Compound & Space group & System & Functional & Average nearest-neighbor distance ⟨d$_{NN}$⟩ [Å] & Distance from sodium to the closest atom in its first coordination shell [Å] & Maximum first-shell Na–neighbour separation r$_{max}$ [Å] \\
\hline
cubic H$_6$LaNaRu & No. 216 & shear strain of +4.5% between the [001] and [110] directions & r²SCAN & 1.890 & 2.529 & 2.641 \\